rev-vdW-DF2 gives an ordered monolayer of the silanetriol C6H8O3Si (O-H* + R-Si(OH)3 → O-Si(OH)2R* + H2O, R = phenyl) on 4H-SiC(0001), with one OH on each top Si atom (remark: this kind of calculation missed its lab check; on the hexagonally stacked one of this polytype's two terraces; the silanes aren't cross-linked) a packing density with the lowest energy per molecule (out of 3.49, 4.07 and 4.88) of 3.49 molecules/nm².
G0W0@ωB97X-D3(BJ)//ωB97X-D3(BJ) gives gaseous Zn(NEtMe)2 (name: bis(ethylmethylamido)zinc) a binding energy of occupied level 1 (counted from the highest, with levels of like energy grouped) of 7.8 eV.
HISS gives As on Ga's site with added H near the interface of Al2O3 on cation-terminated In0.5Ga0.5As(001) (In0.5Ga0.5As side of interface 2 with Al2O3 (lower In0.5Ga0.5As(001) face, cation-terminated), distance 9.3 Å) (remark: one site in one model; the passivant doesn't stay bonded at the defect; not checked against measurements) a binding energy (positive if bound) relative to a free H atom (charge +1 before and after) of 2.19 eV, a binding energy (positive if bound) relative to a free H atom (Fermi level at the VBM of In0.5Ga0.5As) of 1.91 eV, a binding energy (positive if bound) relative to a free H atom (Fermi level at mid-gap of In0.5Ga0.5As) of 2.19 eV and a binding energy (positive if bound) relative to a free H atom (Fermi level at the CBM of In0.5Ga0.5As) of 1.97 eV.
G0W0@ωB97X-D3(BJ)//ωB97X-D3(BJ) predicts that gaseous VO(NH2) (name: amidooxovanadium) (remark: not checked against measurements) has a binding energy of occupied level 1 (counted from the highest, with levels of like energy grouped) of 8.0 eV, a binding energy of occupied level 2 (counted from the highest, with levels of like energy grouped) of 8.2 eV, a binding energy of occupied level 3 (counted from the highest, with levels of like energy grouped) of 9.4 eV, a binding energy of occupied level 4 (counted from the highest, with levels of like energy grouped) of 9.5 eV, a binding energy of occupied level 5 (counted from the highest, with levels of like energy grouped) of 11.1 eV and a binding energy of occupied level 6 (counted from the highest, with levels of like energy grouped) of 11.6 eV.
DFT-HSE06 predicts that Li on Ga's site next to S on O's site in beta-Ga2O3 (space group C2/m) (in its lowest form at each charge) (remark: a charge isn't stable at this strain; not checked against measurements) has a transition level above the valence band top at -1% strain under uniaxial stress along [100] (0/-2) of 2.511 eV.
r²SCAN+rVV10 gives Ca/Ta co-doped tetragonal HfO2 (P42/nmc) with 6.25% Ca and 12.5% Ta on the cation sites (fully relaxed, single Hf26Ta4Ca2O64 SQS) (remark: the tetragonal cell is distorted, and is tetragonal only on average) a mean Born effective charge of Ta of 6.20 e, a mean Born effective charge of Hf of 5.24 e, a mean Born effective charge of Ca of 2.54 e and a mean Born effective charge of O of -2.59 e.
ωB97X-D3(BJ) gives the transition state of the gas-phase ligand exchange Ru(CH3)Cp(CO)2 + AlCl3 → Ru(CH3)Cl(CO)2 + AlCpCl2 (step 1 of the 2-step singlet mechanism) a Ru-C distance (bond that the reaction breaks) of 2.35 Å, a Ru-C Mayer bond order (bond that the reaction breaks) of 1.07, a Al-Cl distance (bond that the reaction breaks) of 2.13 Å, a Al-Cl Mayer bond order (bond that the reaction breaks) of 0.99, a Ru-Cl distance (bond that the reaction forms) of 3.00 Å and a Ru-Cl Mayer bond order (bond that the reaction forms) of 0.18.
DFT-PBEsol predicts that La-doped polar orthorhombic ZrO2 (Pca2₁) with La on 6.25% of cation sites and charge-compensating vacancies on 1.56% of O sites ((001) film, equibiaxial strain +3%, one SQS realization (Zr30La2O63), lowest unconstrained path found for polarization switching in 32 f.u.) (remark: not checked against measurements) has a switching barrier of 32.6 meV per formula unit.
r²SCAN+rVV10 gives one N2 molecule in amorphous Y2O3 network (at one cell's bottleneck, in a ring of 4 Y and 4 O atoms, centred 1.91 Å from the nearest atom of the undisturbed glass, closest contact N to O 2.32 Å, at the transition state) (remark: a learned potential made the glass) a Bader charge of the molecule of -0.26 e, a bond length in the molecule of 1.128 Å, a largest displacement of an atom of the glass of 0.43 Å and a strain energy of the glass of 0.86 eV.
DFT-r2SCAN predicts that polar Pca2₁ ZrO2 with cation-site Al and anion-site H fractions of 6.25% and 3.12% respectively (fully relaxed, single Zr30Al2O62H2 SQS) (remark: not checked against measurements) has a Hill bulk modulus of 195 GPa and a Hill shear modulus of 96 GPa.
HSE06 on r²SCAN geometries gives an O atom (bonded to 1 In, 1 Ga and 2 Zn; 2.73 Å from the defect) at an O vacancy (charge +2; the missing O was bonded to 2 In and 1 Ga; nearest metals In at 2.0 Å, Ga at 2.1 Å, Ga at 2.5 Å, In at 2.7 Å and Ga at 3.3 Å) in InGaZnO4 quenched into the amorphous state at 3 K ps⁻¹ (remark: such values missed their lab check; a learned potential made the glass) a quadrupole coupling C_Q of ¹⁷O of 3.92 MHz.
PBEsol at r²SCAN's lattice gives the point defect Mg_In in bixbyite indium sesquioxide (space group Ia-3) (charge state -1, S6 symmetry) a mean distance from Mg to 6 O neighbours (for the defect's Mg) of 2.143 Å.